crystal & case & theory & remark & activation barrier for the back reaction starting from separately adsorbed products [eV] & TS energy vs. gas-phase reactant [eV] & transition-state destabilization relative to the clean surface, both energies referenced to the gas (positive = less stable) [eV] \\
\hline
dissociation of adsorbed H$_{2}$ into 2 adsorbed H atoms on Mo(110) at a F precoverage of 10.7 nm⁻² & periodic surface cell of 1.12 square nanometres & RPBE//rev-vdW-DF2 & the layer has a lower arrangement that the search missed & 1.26 & 0.24 & 0.37 \\